Zr3N2 (space group R-3m); DFT-PBE; density of states within about 0.2 eV of the Fermi energy 0.534 states/eV per atom